Calculated properties

monoclinic zirconia (space group P2₁/c), Sc at the Zr position adjacent to Nb at the Zr position (Sc_Zr–Nb_Zr), charge -1, spin 1/2, about C1 symmetry, nucleus: O with 1 Nb at 2.13 Å and 3 Zr at 2.16 to 2.28 Å, 2.13 Å from the atom with the most spin by PBEsol on HSE06 geometries (remark: the sign means little, as η is near 1) -> ¹⁷O nuclear quadrupole coupling e²Qq/h 1.09 MHz
monoclinic hafnium oxide, O monovacancy adjacent to Nb at the Hf position (V_O–Nb_Hf), charge -1, spin 1, on the O site with 4 Hf at a mean 2.20 Å, about C1 symmetry, nucleus: O with 2 Hf at 2.00 to 2.07 Å and 1 Nb at 2.14 Å, 2.14 Å from the atom with the most spin by r²SCAN on HSE06 geometries -> ¹⁷O nuclear quadrupole coupling e²Qq/h -1.26 MHz, local spin population from Voronoi analysis 0.076 electrons
α-alumina, Y at the Al position adjacent to Si at the Al position (Y_Al–Si_Al), charge 0, spin 1/2, about C3 symmetry, nucleus: O with 4 Al at 1.86 to 2.00 Å, 4.91 Å from the atom with the most spin, mean of 3 alike by r²SCAN on HSE06 geometries (remark: this charge is never the stable one) -> ¹⁷O nuclear quadrupole coupling e²Qq/h 2.78 MHz, local spin population from Voronoi analysis 0.003 electrons